Relaxed structures from a DFT study of C on S's site beside C on S's site across the layer in free-standing monolayer 2H-WS2

They can include metastable forms and reference structures, such as a clean host or a free molecule. Learned potentials proposed many of the starting structures, and made any amorphous part.

A slab (C2S70W36, charge +2), relaxed in r2SCAN+rVV10:
108
Lattice="19.0199 0 0 -9.5099 16.4717 0 0 0 19" pbc="T T F"
S 6.345 1.829 7.941
S 9.511 1.825 7.93
S 12.677 1.83 7.941
S -1.579 4.602 7.919
S 1.58 4.6 7.92
S 4.754 4.574 7.944
S 7.924 4.572 7.938
S 11.097 4.572 7.937
S 14.268 4.575 7.943
S -3.17 7.337 7.941
S 0.001 7.33 7.942
S 3.172 7.336 7.942
S 6.345 7.322 7.935
S 9.511 7.315 7.933
S 12.677 7.322 7.935
S -4.754 10.066 7.933
S -1.584 10.075 7.933
S 1.586 10.076 7.933
S 4.756 10.066 7.933
S 7.924 10.063 7.936
S 11.098 10.063 7.936
S -6.335 12.804 7.937
S -3.161 12.808 7.935
S 0.001 12.809 7.932
S 3.164 12.808 7.936
S 6.337 12.804 7.937
S 9.511 12.807 7.941
S -4.732 15.54 7.932
S 4.734 15.54 7.931
S -7.905 15.56 7.934
S -1.58 15.554 7.936
S 1.583 15.554 7.936
S 7.908 15.561 7.935
S 3.145 1.819 7.953
S 15.876 1.819 7.953
C -0.001 1.805 8.631
W 6.347 0 9.5
W 9.511 -0.001 9.5
W 12.676 0.001 9.5
W 4.74 2.725 9.5
W 7.936 2.74 9.5
W 11.087 2.74 9.5
W 14.282 2.726 9.5
W -1.561 2.809 9.499
W 1.563 2.807 9.5
W -3.172 5.5 9.5
W 0 5.486 9.5
W 3.173 5.499 9.5
W 6.339 5.493 9.5
W 9.511 5.488 9.5
W 12.683 5.493 9.5
W -4.759 8.241 9.5
W 4.76 8.241 9.5
W 7.931 8.232 9.5
W 11.091 8.232 9.5
W -1.585 8.254 9.5
W 1.587 8.254 9.5
W -6.334 10.977 9.5
W -3.171 10.98 9.5
W 0.001 10.984 9.5
W 3.173 10.98 9.5
W 6.336 10.977 9.5
W 9.511 10.977 9.5
W -7.917 13.727 9.5
W -4.749 13.717 9.5
W -1.577 13.724 9.5
W 1.579 13.724 9.5
W 4.752 13.717 9.5
W 7.919 13.728 9.5
W -6.308 16.445 9.5
W 6.309 16.445 9.5
W 9.513 16.452 9.499
C 0 1.806 10.369
S 3.145 1.819 11.047
S 15.877 1.819 11.047
S 6.345 1.829 11.059
S 9.511 1.825 11.07
S 12.678 1.83 11.06
S -1.579 4.601 11.081
S 1.58 4.6 11.08
S 4.754 4.574 11.057
S 7.924 4.572 11.063
S 11.097 4.572 11.063
S 14.268 4.575 11.057
S -3.17 7.336 11.059
S 0.001 7.33 11.059
S 3.172 7.336 11.059
S 6.345 7.322 11.065
S 9.511 7.315 11.067
S 12.677 7.322 11.065
S -4.755 10.066 11.068
S -1.584 10.075 11.068
S 1.587 10.076 11.068
S 4.757 10.066 11.068
S 7.924 10.063 11.064
S 11.098 10.063 11.064
S -6.335 12.804 11.063
S -3.161 12.808 11.065
S 0.001 12.809 11.068
S 3.164 12.809 11.065
S 6.338 12.805 11.063
S 9.511 12.807 11.058
S -4.732 15.54 11.069
S 4.734 15.54 11.069
S -7.905 15.56 11.065
S -1.58 15.554 11.065
S 1.583 15.554 11.065
S 7.909 15.561 11.064

A slab (C2S70W36, charge +2, net moment 2 μB), relaxed in r2SCAN+rVV10:
108
Lattice="19.0199 0 0 -9.5099 16.4717 0 0 0 19" pbc="T T F"
S 3.169 1.814 7.939
S 6.347 1.827 7.939
S 9.509 1.828 7.931
S 12.672 1.827 7.94
S 15.849 1.813 7.939
S -1.57 4.581 7.941
S 1.571 4.583 7.938
S 4.753 4.574 7.944
S 7.926 4.575 7.936
S 11.094 4.574 7.937
S 14.267 4.573 7.946
S -3.171 7.327 7.941
S -0.001 7.341 7.935
S 3.172 7.329 7.94
S 6.34 7.321 7.937
S 9.509 7.32 7.934
S 12.68 7.321 7.937
S -4.754 10.066 7.932
S -1.584 10.072 7.935
S 1.585 10.071 7.935
S 4.753 10.066 7.932
S 7.924 10.065 7.937
S 11.096 10.064 7.937
S -6.334 12.806 7.94
S -3.164 12.807 7.934
S -0.001 12.81 7.931
S 3.164 12.808 7.935
S 6.334 12.804 7.941
S 9.509 12.812 7.945
S -4.737 15.545 7.933
S 4.737 15.545 7.936
S -7.913 15.565 7.941
S -1.579 15.552 7.934
S 1.58 15.551 7.935
S 7.91 15.563 7.938
C 0.001 1.829 8.632
W 9.51 0 9.5
W 4.753 2.733 9.501
W 7.932 2.742 9.5
W 11.087 2.741 9.501
W 14.267 2.732 9.503
W 17.421 2.749 9.504
W 1.595 2.753 9.503
W -3.158 5.494 9.503
W 0.002 5.519 9.503
W 3.159 5.494 9.502
W 6.341 5.49 9.501
W 9.511 5.492 9.5
W 12.679 5.491 9.501
W -4.755 8.243 9.501
W -1.589 8.245 9.501
W 1.588 8.244 9.501
W 4.757 8.243 9.501
W 7.927 8.234 9.501
W 11.092 8.233 9.501
W -6.334 10.976 9.501
W -3.172 10.979 9.5
W 0.001 10.987 9.5
W 3.171 10.98 9.501
W 6.333 10.974 9.501
W 9.51 10.979 9.501
W -7.916 13.733 9.502
W -4.748 13.718 9.5
W -1.58 13.723 9.499
W 1.578 13.721 9.5
W 4.748 13.717 9.502
W 7.915 13.733 9.503
W -6.313 16.456 9.502
W -3.161 16.468 9.5
W 3.159 16.469 9.501
W 6.316 16.456 9.503
W 9.504 16.457 9.504
C 0.001 1.83 10.375
S 3.17 1.814 11.066
S 6.348 1.826 11.061
S 9.509 1.827 11.069
S 12.67 1.826 11.062
S 15.848 1.813 11.068
S -1.571 4.583 11.066
S 1.572 4.584 11.068
S 4.754 4.574 11.058
S 7.926 4.574 11.064
S 11.093 4.573 11.065
S 14.265 4.574 11.059
S -3.172 7.329 11.063
S 0 7.343 11.069
S 3.172 7.329 11.062
S 6.34 7.321 11.065
S 9.509 7.32 11.067
S 12.68 7.322 11.065
S -4.754 10.066 11.069
S -1.584 10.073 11.066
S 1.584 10.072 11.066
S 4.752 10.066 11.069
S 7.924 10.064 11.065
S 11.096 10.064 11.065
S -6.333 12.805 11.062
S -3.163 12.807 11.065
S -0.001 12.81 11.069
S 3.163 12.807 11.066
S 6.333 12.803 11.063
S 9.509 12.811 11.059
S -4.735 15.544 11.068
S 4.735 15.544 11.068
S -7.911 15.564 11.064
S -1.579 15.552 11.065
S 1.578 15.551 11.066
S 7.91 15.562 11.069

A slab (C2S70W36), relaxed in r2SCAN+rVV10:
108
Lattice="19.0199 0 0 -9.5099 16.4717 0 0 0 19" pbc="T T F"
S 3.171 1.816 7.937
S 6.349 1.823 7.932
S 9.512 1.828 7.937
S 12.674 1.823 7.94
S 15.849 1.816 7.943
S -1.574 4.582 7.94
S 1.573 4.584 7.937
S 4.747 4.57 7.941
S 7.925 4.574 7.935
S 11.097 4.574 7.938
S 14.272 4.57 7.948
S -3.168 7.328 7.936
S 0 7.339 7.934
S 3.169 7.331 7.932
S 6.34 7.32 7.934
S 9.511 7.32 7.937
S 12.681 7.318 7.938
S -4.754 10.065 7.936
S -1.585 10.072 7.933
S 1.585 10.073 7.933
S 4.755 10.067 7.936
S 7.926 10.067 7.937
S 11.095 10.067 7.937
S -6.331 12.806 7.935
S -3.164 12.808 7.933
S 0.001 12.811 7.935
S 3.166 12.809 7.936
S 6.331 12.807 7.938
S 9.509 12.821 7.946
S -4.739 15.546 7.933
S 4.739 15.547 7.94
S -7.913 15.562 7.938
S -1.578 15.552 7.933
S 1.582 15.553 7.937
S 7.91 15.563 7.942
C 0 1.829 8.619
W 0 -0.002 9.502
W -1.585 2.745 9.503
W 1.587 2.747 9.498
W 4.762 2.727 9.496
W 7.927 2.743 9.497
W 11.094 2.743 9.501
W 14.26 2.729 9.504
W -3.159 5.503 9.501
W 0.001 5.512 9.499
W 3.16 5.505 9.496
W 6.337 5.488 9.495
W 9.51 5.489 9.498
W 12.682 5.488 9.501
W -4.754 8.236 9.499
W -1.586 8.246 9.499
W 1.588 8.246 9.497
W 4.755 8.237 9.496
W 7.924 8.235 9.498
W 11.096 8.236 9.499
W -6.337 10.98 9.499
W -3.168 10.981 9.498
W 0 10.983 9.498
W 3.169 10.981 9.499
W 6.339 10.98 9.5
W 9.51 10.984 9.499
W -7.906 13.729 9.499
W -4.746 13.719 9.497
W -1.582 13.724 9.498
W 1.583 13.724 9.5
W 4.747 13.719 9.502
W 7.907 13.73 9.502
W -6.321 16.461 9.498
W -3.159 16.466 9.497
W 0 16.468 9.499
W 3.161 16.467 9.504
W 6.321 16.462 9.505
C 0.003 1.83 10.384
S 3.173 1.816 11.059
S 6.348 1.823 11.06
S 9.509 1.829 11.062
S 12.672 1.824 11.067
S 15.85 1.817 11.066
S -1.572 4.584 11.062
S 1.575 4.585 11.059
S 4.748 4.57 11.051
S 7.922 4.574 11.059
S 11.095 4.575 11.063
S 14.272 4.572 11.057
S -3.167 7.331 11.063
S 0.002 7.341 11.062
S 3.17 7.33 11.061
S 6.339 7.318 11.059
S 9.51 7.32 11.06
S 12.681 7.32 11.062
S -4.754 10.066 11.061
S -1.585 10.073 11.063
S 1.585 10.071 11.063
S 4.755 10.064 11.061
S 7.926 10.065 11.061
S 11.095 10.067 11.061
S -6.33 12.807 11.062
S -3.165 12.808 11.062
S -0.001 12.81 11.062
S 3.164 12.806 11.065
S 6.331 12.805 11.065
S 9.511 12.819 11.055
S -4.738 15.547 11.061
S 4.738 15.546 11.068
S -7.91 15.561 11.059
S -1.58 15.552 11.063
S 1.578 15.552 11.066
S 7.913 15.562 11.064

A slab (C2S70W36, net moment 2 μB), relaxed in r2SCAN+rVV10:
108
Lattice="19.0199 0 0 -9.5099 16.4717 0 0 0 19" pbc="T T F"
S 3.152 1.823 7.942
S 6.341 1.827 7.936
S 9.511 1.828 7.936
S 12.682 1.829 7.937
S 15.871 1.825 7.944
S -1.578 4.589 7.918
S 1.577 4.587 7.921
S 4.75 4.573 7.942
S 7.924 4.572 7.938
S 11.096 4.572 7.938
S 14.27 4.575 7.942
S -3.17 7.329 7.936
S 0 7.327 7.94
S 3.17 7.329 7.936
S 6.34 7.319 7.937
S 9.51 7.317 7.937
S 12.68 7.319 7.937
S -4.754 10.066 7.936
S -1.584 10.071 7.936
S 1.585 10.071 7.936
S 4.756 10.067 7.936
S 7.924 10.063 7.937
S 11.096 10.063 7.937
S -6.337 12.807 7.935
S -3.167 12.81 7.936
S 0.001 12.812 7.936
S 3.169 12.811 7.937
S 6.34 12.808 7.936
S 9.511 12.807 7.94
S -4.747 15.55 7.935
S -7.919 15.558 7.925
S -1.583 15.555 7.937
S 1.585 15.556 7.937
S 4.749 15.55 7.935
S 7.924 15.561 7.929
C -0.002 1.815 8.64
W 6.343 0 9.499
W 9.511 -0.001 9.5
W 12.68 0.001 9.5
W 4.752 2.733 9.499
W 7.926 2.741 9.5
W 11.096 2.742 9.5
W 14.27 2.736 9.5
W -1.579 2.794 9.5
W 1.584 2.789 9.499
W -3.167 5.501 9.5
W -0.002 5.49 9.5
W 3.166 5.501 9.499
W 6.338 5.488 9.5
W 9.51 5.487 9.5
W 12.682 5.489 9.5
W -4.755 8.238 9.5
W -1.586 8.244 9.5
W 1.588 8.244 9.5
W 4.756 8.238 9.5
W 7.925 8.233 9.5
W 11.095 8.233 9.5
W -6.338 10.979 9.5
W -3.169 10.982 9.5
W 0.001 10.984 9.5
W 3.171 10.982 9.5
W 6.339 10.98 9.5
W 9.511 10.977 9.5
W -7.92 13.721 9.5
W -4.752 13.722 9.499
W -1.583 13.726 9.5
W 1.585 13.726 9.5
W 4.755 13.723 9.5
W 7.922 13.722 9.5
W -6.332 16.453 9.499
W 6.331 16.454 9.5
W 9.517 16.451 9.5
C -0.001 1.815 10.36
S 3.151 1.823 11.056
S 6.341 1.827 11.063
S 9.511 1.828 11.063
S 12.682 1.829 11.064
S 15.872 1.826 11.057
S -1.577 4.589 11.082
S 1.577 4.587 11.078
S 4.749 4.573 11.057
S 7.924 4.572 11.062
S 11.096 4.573 11.062
S 14.27 4.575 11.058
S -3.17 7.329 11.064
S 0 7.327 11.06
S 3.17 7.329 11.063
S 6.34 7.318 11.062
S 9.51 7.317 11.063
S 12.68 7.319 11.063
S -4.754 10.067 11.063
S -1.584 10.071 11.064
S 1.585 10.071 11.064
S 4.756 10.067 11.064
S 7.924 10.063 11.063
S 11.096 10.063 11.063
S -6.337 12.807 11.064
S -3.167 12.81 11.063
S 0.001 12.812 11.064
S 3.169 12.811 11.064
S 6.34 12.808 11.065
S 9.511 12.807 11.06
S -4.747 15.55 11.063
S -7.918 15.558 11.074
S -1.583 15.555 11.063
S 1.585 15.556 11.063
S 4.749 15.55 11.065
S 7.924 15.561 11.071

A slab (C2S70W36, charge +1, net moment 1 μB), relaxed in r2SCAN+rVV10:
108
Lattice="19.0199 0 0 -9.5099 16.4717 0 0 0 19" pbc="T T F"
S 3.16 1.817 7.946
S 6.348 1.826 7.938
S 9.511 1.828 7.934
S 12.676 1.827 7.938
S 15.864 1.818 7.949
S -1.577 4.597 7.927
S 1.576 4.593 7.931
S 4.749 4.572 7.944
S 7.924 4.574 7.937
S 11.096 4.573 7.937
S 14.27 4.574 7.944
S -3.17 7.334 7.938
S 0 7.337 7.939
S 3.171 7.334 7.939
S 6.341 7.319 7.937
S 9.51 7.318 7.936
S 12.679 7.32 7.936
S -4.754 10.066 7.935
S -1.584 10.074 7.934
S 1.586 10.074 7.935
S 4.755 10.066 7.935
S 7.925 10.064 7.937
S 11.096 10.063 7.936
S -6.332 12.804 7.937
S -3.162 12.807 7.934
S 0.001 12.811 7.934
S 3.165 12.808 7.936
S 6.335 12.805 7.938
S 9.511 12.812 7.942
S -4.735 15.543 7.933
S 4.735 15.543 7.933
S -7.906 15.557 7.933
S -1.578 15.553 7.935
S 1.582 15.554 7.936
S 7.912 15.562 7.939
C -0.004 1.816 8.625
W 9.511 -0.001 9.5
W 12.673 -0.001 9.5
W 4.753 2.726 9.499
W 7.93 2.742 9.5
W 11.091 2.742 9.5
W 14.269 2.729 9.5
W -1.571 2.784 9.5
W 1.577 2.775 9.499
W -3.166 5.504 9.5
W -0.003 5.502 9.5
W 3.164 5.504 9.5
W 6.337 5.489 9.5
W 9.51 5.488 9.5
W 12.683 5.49 9.5
W -4.757 8.239 9.5
W -1.586 8.25 9.5
W 1.587 8.25 9.5
W 4.758 8.24 9.5
W 7.926 8.233 9.5
W 11.094 8.233 9.5
W -6.337 10.977 9.5
W -3.169 10.981 9.5
W 0.001 10.985 9.5
W 3.171 10.981 9.5
W 6.338 10.977 9.5
W 9.511 10.98 9.5
W -7.913 13.724 9.499
W -4.746 13.718 9.499
W -1.58 13.724 9.5
W 1.582 13.724 9.5
W 4.75 13.719 9.5
W 7.916 13.728 9.5
W -6.317 16.449 9.499
W 6.312 16.449 9.5
W -9.499 16.461 9.499
W -3.16 16.469 9.499
C -0.003 1.816 10.373
S 3.16 1.816 11.052
S 6.347 1.826 11.061
S 9.511 1.828 11.066
S 12.676 1.827 11.062
S 15.864 1.818 11.052
S -1.577 4.597 11.073
S 1.576 4.592 11.069
S 4.749 4.572 11.055
S 7.924 4.573 11.062
S 11.096 4.574 11.063
S 14.27 4.574 11.057
S -3.17 7.334 11.062
S 0 7.336 11.062
S 3.171 7.334 11.062
S 6.341 7.319 11.063
S 9.51 7.318 11.064
S 12.679 7.32 11.063
S -4.754 10.066 11.065
S -1.584 10.074 11.066
S 1.586 10.074 11.066
S 4.756 10.066 11.066
S 7.925 10.064 11.063
S 11.096 10.064 11.063
S -6.331 12.804 11.062
S -3.163 12.808 11.065
S 0.001 12.811 11.066
S 3.165 12.808 11.065
S 6.335 12.805 11.063
S 9.511 12.812 11.057
S -4.735 15.543 11.065
S 4.735 15.543 11.068
S -7.906 15.557 11.065
S -1.579 15.553 11.064
S 1.581 15.554 11.065
S 7.913 15.563 11.06

A slab (C2S70W36, charge +1, net moment 3 μB), relaxed in r2SCAN+rVV10:
108
Lattice="19.0199 0 0 -9.5099 16.4717 0 0 0 19" pbc="T T F"
S 3.165 1.819 7.927
S 6.344 1.827 7.935
S 9.51 1.827 7.933
S 12.675 1.828 7.939
S 15.852 1.818 7.931
S -1.574 4.577 7.929
S 1.573 4.577 7.928
S 4.755 4.574 7.937
S 7.926 4.574 7.934
S 11.094 4.573 7.937
S 14.264 4.574 7.942
S -3.172 7.324 7.937
S -0.001 7.332 7.933
S 3.172 7.324 7.935
S 6.34 7.321 7.934
S 9.51 7.32 7.933
S 12.68 7.321 7.937
S -4.754 10.065 7.933
S -1.585 10.069 7.934
S 1.585 10.069 7.934
S 4.754 10.066 7.932
S 7.924 10.064 7.936
S 11.096 10.064 7.936
S -6.338 12.806 7.936
S -3.168 12.809 7.934
S 0 12.811 7.933
S 3.167 12.809 7.937
S 6.337 12.807 7.939
S 9.508 12.81 7.941
S -4.746 15.549 7.932
S 4.744 15.55 7.937
S -7.92 15.564 7.928
S -1.582 15.553 7.934
S 1.583 15.553 7.937
S 7.916 15.564 7.93
C -0.001 1.83 8.647
W 6.344 -0.002 9.497
W 9.509 0 9.499
W 12.675 -0.001 9.502
W 4.753 2.739 9.497
W 7.929 2.741 9.497
W 11.09 2.741 9.5
W 14.264 2.74 9.502
W 1.609 2.76 9.498
W 17.409 2.76 9.5
W -3.165 5.491 9.5
W 0.001 5.508 9.498
W 3.165 5.491 9.497
W 6.34 5.489 9.496
W 9.509 5.492 9.498
W 12.678 5.49 9.5
W -4.756 8.24 9.499
W -1.588 8.239 9.498
W 1.588 8.239 9.497
W 4.755 8.24 9.497
W 7.926 8.233 9.498
W 11.093 8.233 9.499
W -6.336 10.977 9.499
W -3.171 10.979 9.498
W 0 10.984 9.498
W 3.171 10.979 9.499
W 6.335 10.977 9.5
W 9.51 10.979 9.5
W -7.922 13.728 9.499
W -4.754 13.721 9.498
W -1.582 13.723 9.498
W 1.581 13.723 9.5
W 4.753 13.721 9.502
W 7.921 13.729 9.501
W 9.508 16.441 9.5
W -6.325 16.461 9.497
W 6.324 16.461 9.502
C -0.001 1.83 10.351
S 3.165 1.818 11.068
S 6.344 1.828 11.059
S 9.508 1.828 11.065
S 12.674 1.829 11.064
S 15.854 1.819 11.072
S -1.573 4.577 11.069
S 1.574 4.577 11.068
S 4.755 4.574 11.056
S 7.925 4.574 11.06
S 11.092 4.574 11.062
S 14.264 4.576 11.06
S -3.172 7.325 11.061
S 0 7.333 11.063
S 3.172 7.324 11.059
S 6.34 7.32 11.06
S 9.509 7.319 11.064
S 12.68 7.322 11.062
S -4.754 10.066 11.065
S -1.585 10.069 11.062
S 1.584 10.068 11.062
S 4.753 10.064 11.065
S 7.924 10.063 11.062
S 11.096 10.064 11.062
S -6.337 12.807 11.061
S -3.168 12.809 11.062
S -0.001 12.81 11.065
S 3.166 12.808 11.064
S 6.337 12.805 11.063
S 9.51 12.809 11.059
S -4.746 15.55 11.063
S 4.744 15.549 11.067
S -7.918 15.565 11.068
S -1.584 15.554 11.062
S 1.58 15.553 11.064
S 7.917 15.564 11.073

A slab (C2S70W36, charge +1, net moment 1 μB), relaxed in HSE06:
108
Lattice="18.9535 0 0 -9.4768 16.4142 0 0 0 19" pbc="T T F"
S 6.323 1.819 7.936
S 9.478 1.822 7.933
S 12.633 1.82 7.94
S -1.572 4.584 7.931
S 1.569 4.583 7.93
S 4.73 4.557 7.941
S 7.897 4.558 7.934
S 11.059 4.558 7.937
S 14.223 4.558 7.946
S -3.16 7.309 7.94
S -0.001 7.312 7.939
S 3.16 7.31 7.936
S 6.319 7.294 7.935
S 9.478 7.293 7.936
S 12.635 7.294 7.938
S -4.739 10.031 7.937
S -1.58 10.038 7.935
S 1.58 10.039 7.934
S 4.739 10.032 7.935
S 7.898 10.03 7.939
S 11.056 10.029 7.94
S -6.311 12.759 7.942
S -3.153 12.762 7.936
S 0.001 12.767 7.934
S 3.154 12.763 7.937
S 6.312 12.761 7.943
S 9.477 12.768 7.948
S -7.878 15.501 7.943
S -4.717 15.487 7.935
S -1.574 15.499 7.934
S 1.576 15.5 7.936
S 4.717 15.488 7.938
S 7.879 15.504 7.947
S 3.146 1.808 7.953
S 15.808 1.809 7.957
C -0.002 1.804 8.63
W 9.477 0 9.494
W 4.735 2.719 9.495
W 7.901 2.733 9.492
W 11.053 2.733 9.495
W 14.219 2.72 9.5
W -1.563 2.78 9.503
W 1.565 2.776 9.5
W -3.156 5.487 9.499
W -0.001 5.485 9.498
W 3.155 5.487 9.495
W 6.314 5.469 9.492
W 9.477 5.469 9.494
W 12.639 5.469 9.497
W -4.741 8.211 9.498
W -1.581 8.221 9.497
W 1.582 8.221 9.495
W 4.741 8.211 9.494
W 7.898 8.204 9.495
W 11.055 8.204 9.497
W -6.315 10.938 9.499
W -3.158 10.943 9.497
W 0 10.947 9.495
W 3.159 10.943 9.496
W 6.316 10.938 9.498
W 9.477 10.942 9.5
W -7.886 13.675 9.502
W -4.729 13.67 9.498
W -1.575 13.677 9.495
W 1.576 13.677 9.496
W 4.731 13.67 9.5
W 7.887 13.677 9.503
W -6.289 16.389 9.5
W -3.149 16.412 9.495
W 3.15 16.412 9.498
W 6.288 16.389 9.503
W 9.481 16.404 9.505
C -0.002 1.806 10.378
S 3.151 1.81 11.043
S 15.805 1.81 11.047
S 4.732 4.558 11.046
S 6.325 1.821 11.051
S 9.476 1.823 11.054
S 12.629 1.821 11.055
S -1.571 4.587 11.07
S 1.572 4.586 11.066
S 7.896 4.558 11.051
S 11.056 4.558 11.053
S 14.221 4.559 11.052
S -3.16 7.311 11.056
S 0.001 7.314 11.054
S 3.161 7.31 11.053
S 6.318 7.292 11.052
S 9.476 7.291 11.054
S 12.634 7.293 11.056
S -4.737 10.031 11.059
S -1.578 10.039 11.057
S 1.579 10.039 11.056
S 4.738 10.03 11.057
S 7.897 10.026 11.056
S 11.057 10.027 11.057
S -6.308 12.758 11.058
S -3.151 12.763 11.057
S 0 12.767 11.056
S 3.151 12.762 11.058
S 6.31 12.758 11.059
S 9.478 12.765 11.056
S -7.874 15.501 11.062
S -4.713 15.488 11.06
S -1.573 15.5 11.055
S 1.573 15.5 11.056
S 4.714 15.487 11.064
S 7.878 15.503 11.062

A slab (C2S70W36, charge +1, net moment 3 μB), relaxed in HSE06:
108
Lattice="18.9535 0 0 -9.4768 16.4142 0 0 0 19" pbc="T T F"
S 3.159 1.813 7.934
S 6.324 1.824 7.94
S 9.477 1.823 7.936
S 12.63 1.824 7.941
S 15.795 1.811 7.936
S -1.568 4.566 7.936
S 1.568 4.567 7.936
S 4.739 4.56 7.942
S 7.899 4.56 7.939
S 11.055 4.56 7.939
S 14.214 4.56 7.943
S -3.162 7.3 7.94
S 0 7.311 7.938
S 3.162 7.3 7.941
S 6.319 7.296 7.939
S 9.477 7.295 7.936
S 12.635 7.296 7.939
S -4.738 10.031 7.935
S -1.58 10.035 7.938
S 1.58 10.034 7.938
S 4.738 10.031 7.936
S 7.896 10.03 7.939
S 11.057 10.03 7.938
S -6.315 12.761 7.939
S -3.156 12.765 7.937
S 0 12.767 7.935
S 3.156 12.764 7.938
S 6.315 12.761 7.94
S 9.476 12.766 7.941
S -7.887 15.509 7.934
S -4.725 15.495 7.936
S -1.576 15.501 7.937
S 1.577 15.501 7.938
S 4.724 15.494 7.938
S 7.885 15.508 7.935
C -0.001 1.825 8.662
W 6.324 0 9.497
W 9.477 0.001 9.497
W 12.63 0 9.499
W 4.742 2.733 9.499
W 7.903 2.734 9.497
W 11.051 2.735 9.498
W 14.212 2.733 9.5
W 1.609 2.753 9.501
W 17.344 2.753 9.503
W -3.158 5.475 9.499
W 0 5.498 9.501
W 3.158 5.476 9.5
W 6.318 5.472 9.498
W 9.477 5.474 9.497
W 12.635 5.472 9.498
W -4.74 8.212 9.497
W -1.583 8.213 9.498
W 1.583 8.212 9.498
W 4.74 8.212 9.498
W 7.899 8.206 9.497
W 11.054 8.206 9.497
W -6.314 10.939 9.496
W -3.16 10.942 9.496
W 0 10.947 9.497
W 3.16 10.942 9.497
W 6.314 10.939 9.498
W 9.477 10.943 9.497
W -7.893 13.677 9.498
W -4.736 13.674 9.497
W -1.577 13.677 9.496
W 1.576 13.676 9.497
W 4.735 13.673 9.498
W 7.893 13.677 9.499
W -6.296 16.402 9.498
W 6.295 16.401 9.501
W 9.477 16.381 9.501
C -0.001 1.825 10.343
S 3.161 1.811 11.065
S 6.326 1.823 11.056
S 9.477 1.823 11.059
S 12.628 1.824 11.057
S 15.792 1.81 11.066
S -1.569 4.568 11.066
S 1.569 4.568 11.065
S 4.741 4.56 11.055
S 7.899 4.56 11.056
S 11.054 4.56 11.056
S 14.213 4.561 11.056
S -3.163 7.302 11.056
S 0 7.314 11.06
S 3.163 7.302 11.057
S 6.319 7.297 11.056
S 9.477 7.295 11.057
S 12.635 7.297 11.056
S -4.738 10.032 11.058
S -1.58 10.036 11.056
S 1.579 10.036 11.057
S 4.737 10.031 11.059
S 7.897 10.029 11.056
S 11.057 10.029 11.055
S -6.314 12.761 11.055
S -3.156 12.765 11.055
S -0.001 12.767 11.058
S 3.155 12.764 11.057
S 6.314 12.76 11.056
S 9.477 12.764 11.054
S -7.885 15.507 11.064
S -4.724 15.494 11.058
S -1.576 15.5 11.056
S 1.575 15.5 11.056
S 4.723 15.493 11.06
S 7.885 15.507 11.065

A slab (C2S70W36), relaxed in HSE06:
108
Lattice="18.9535 0 0 -9.4768 16.4142 0 0 0 19" pbc="T T F"
S 3.165 1.808 7.947
S 6.326 1.818 7.945
S 9.476 1.823 7.943
S 12.627 1.818 7.938
S 15.792 1.809 7.939
S -1.566 4.571 7.942
S 1.569 4.572 7.946
S 7.895 4.559 7.946
S 11.057 4.56 7.943
S 14.223 4.556 7.947
S -3.157 7.305 7.941
S 0.001 7.315 7.942
S 3.159 7.305 7.944
S 6.317 7.293 7.946
S 9.477 7.295 7.945
S 12.637 7.295 7.942
S -4.737 10.031 7.943
S -1.579 10.038 7.941
S 1.579 10.037 7.941
S 4.738 10.03 7.943
S 7.898 10.031 7.943
S 11.057 10.032 7.943
S -6.307 12.762 7.942
S -3.153 12.764 7.942
S 0 12.766 7.942
S 3.153 12.762 7.939
S 6.309 12.761 7.939
S 9.478 12.775 7.948
S -7.879 15.506 7.943
S -4.72 15.492 7.943
S -1.574 15.499 7.942
S 1.573 15.499 7.939
S 4.721 15.492 7.937
S 7.882 15.506 7.94
S 4.731 4.555 7.954
C 0.002 1.824 8.613
W 0.001 0.001 9.498
W -1.578 2.735 9.497
W 1.579 2.736 9.501
W 4.746 2.718 9.505
W 7.9 2.734 9.503
W 11.056 2.734 9.499
W 14.21 2.72 9.496
W -3.147 5.484 9.498
W 0 5.494 9.501
W 3.148 5.486 9.504
W 6.315 5.47 9.504
W 9.477 5.47 9.502
W 12.639 5.47 9.499
W -4.737 8.208 9.5
W -1.581 8.218 9.501
W 1.582 8.218 9.503
W 4.739 8.209 9.503
W 7.897 8.208 9.502
W 11.058 8.208 9.501
W -6.315 10.942 9.501
W -3.157 10.943 9.502
W 0 10.946 9.502
W 3.158 10.943 9.501
W 6.316 10.942 9.5
W 9.477 10.947 9.5
W -7.879 13.681 9.499
W -4.729 13.671 9.502
W -1.576 13.677 9.502
W 1.577 13.677 9.5
W 4.73 13.671 9.497
W 7.879 13.681 9.497
W -6.297 16.403 9.502
W -3.147 16.41 9.503
W 0.001 16.412 9.501
W 3.149 16.41 9.497
W 6.298 16.403 9.495
C 0.001 1.822 10.384
S 14.223 4.554 11.048
S 9.476 12.777 11.049
S 3.162 1.807 11.06
S 6.327 1.817 11.063
S 9.479 1.823 11.059
S 12.63 1.818 11.056
S 15.791 1.808 11.053
S -1.568 4.568 11.055
S 1.567 4.571 11.059
S 4.731 4.555 11.055
S 7.897 4.559 11.061
S 11.059 4.559 11.057
S -3.157 7.303 11.059
S 0 7.315 11.061
S 3.158 7.306 11.063
S 6.318 7.295 11.061
S 9.478 7.295 11.059
S 12.637 7.293 11.057
S -4.737 10.03 11.059
S -1.579 10.037 11.062
S 1.58 10.038 11.062
S 4.739 10.032 11.06
S 7.899 10.033 11.058
S 11.056 10.032 11.058
S -6.309 12.762 11.06
S -3.153 12.763 11.062
S 0.001 12.767 11.06
S 3.154 12.764 11.06
S 6.309 12.763 11.057
S -7.882 15.506 11.056
S -4.721 15.492 11.062
S -1.572 15.499 11.062
S 1.576 15.499 11.059
S 4.722 15.493 11.056
S 7.881 15.507 11.052
